Simulation summary

r2SCAN with HSE06 band edges gives a Si_Ga center in Ba2GaNbO6 (space group Fm-3m) (in the growth that favours it most) (remark: further charges may be stable) a defect formation energy at mid-gap of 1.17 eV. DFT (r2SCAN) predicts that a (20-1) slab of Sc5Rh (space group C2/m) (terminated by half a plane of Sc, with Sc and Sc beneath) has an out-of-plane displacement of outer scandium atoms (positive away from the slab centre) of -0.24 Å. r2SCAN+rVV10 with HSE06 band edges gives a V_In center in InSiTe3 (space group C2/m) (in the growth that favours it most) (remark: further charges may be stable) a defect formation energy at mid-gap of 1.80 eV. hybrid DFT (HSE06) predicts that a La_Sr center in SrTiO3 (space group R-3c) (remark: By its imaginary polar vibration the perfect crystal would distort at 0 K, and these numbers are for the undistorted form) has a charge-state transition level (+/0) referenced to the VBM of 3.40 eV and a charge-state transition level (+/0) under the CBM of 0.00 eV. DFT (r2SCAN) predicts that a V_O^{0} center in Y3BiO7 (space group P-1) (site 2i at 0.3 0.07 0.51, O-rich) has an E_form of 1.7 eV. DFT (r2SCAN) predicts that a random alloy of Ca2Ga0.214Al1.786O5 (space group Ima2) has a cell volume per atom of 11 Å^3/atom. DD-RSH-CAM gives an In_P center in Ca3InP3 (space group Pnma) (site 4c at 0.05 0.25 0.37) (remark: further charges may be stable) a charge-state transition level (0/-) referenced to the VBM of 0.76 eV, a charge-state transition level (0/-) under the CBM of 1.06 eV, a charge-state transition level (-/2-) referenced to the VBM of 1.55 eV and a charge-state transition level (-/2-) under the CBM of 0.27 eV. DFT (r2SCAN) gives a (10-11) slab of 4H-BaRhO3 (space group P63/mmc) (RhO2-terminated, with BaO3 beneath and, on the other side, Rh-terminated, with O beneath) a γ_avg of 1.11 J/m2 and a mean surface stress (fxx + fyy)/2 (tension positive) of 1.0 N/m. DFT (r2SCAN) predicts that a V_P^{0} center in cubic SiP2 (P-rich) has an E_form of 1.7 eV. r2SCAN+rVV10 predicts that a (010) slab of K3GaTe3 (space group P21/c) (KTe-terminated, with KTe and K beneath, from the bulk band edges) has a conduction band minimum below the vacuum level of 2.7 eV. hybrid DFT (HSE06) gives a (010) slab of double perovskite Ca2InOsO6 (O-terminated, with O beneath, from the bulk band edges) a conduction band minimum below the vacuum level of 3.8 eV. DFT (r2SCAN) predicts that Ar diffusing interstitially in monoclinic ZrO2 (space group P21/c) (neutral charge state) has a migration barrier in the (1 0 0) plane of 2.34 eV and an upper limit of the migration energy for three-dimensional diffusion of 2.53 eV. hybrid DFT (HSE06) gives an O_Sb center in La3SbO3 (space group C2/m) a charge-state transition level (+/0) referenced to the VBM of 0.51 eV and a charge-state transition level (+/0) under the CBM of 0.79 eV. DFT (r2SCAN) gives a (20-1) slab of Li2CuO2 (space group C2/m) (Li-terminated, with O beneath, from the bulk band edges) a conduction band minimum below the vacuum level of 1.9 eV. hybrid DFT (HSE06) gives a (01-12) slab of Ba3ZrSn2O9 (space group P-3m1) (terminated by half a plane of O, with BaSnO, 2 O and BaZrO beneath, from the bulk band edges) a valence band maximum below the vacuum level of 6.7 eV. DFT (r2SCAN) gives a V_Ti^{0} center in Ti5Si4 (space group Pnma) (site 8d at 0.16 0.63 0.83, Ti-rich) a formation energy without structural relaxation of 3.36 eV and a Δμ_tot of 0.0 Bohr magnetons.